{"formula": "monoclinic As2Nb3P2Ta", "sg": "Cm, #8", "case": "ε = -2.4% along [010], all other strain components zero", "xc": "PET-OMat-S (machine-learned potential)", "remark": "without LO-TO splitting", "top zone-centre optical mode [1/cm]": 404}
{"formula": "tetragonal ordered Zr0.5Hf0.5O2", "sg": "P-4m2, #115", "case": "P = 3 GPa", "xc": "PBE", "electron band mass [m_0]": 0.86}
{"formula": "rhombohedral Mg4O7Zn3", "sg": "R3m, #160", "xc": "PBEsol+D3", "electron band mass [m_0]": 0.30}
{"formula": "marcasite-type As2Ru", "case": "under uniaxial strain of +0.5% in the [010] direction", "xc": "PBEsol", "min. optical phonon freq. at Γ (imag. as negative) [1/cm]": 128.8}